Computed values

With HSE06 hybrid DFT, we obtain for oxygen vacancy (V_O) in the vicinity of the SiO2/Si(001) interface (a-SiO2 side, 1.5 Å from interface 2, site with 2 Si nearest neighbors) (remark: one site in one model; shallow levels aren't counted) a stable charge across the gap of Si of 0.00 e.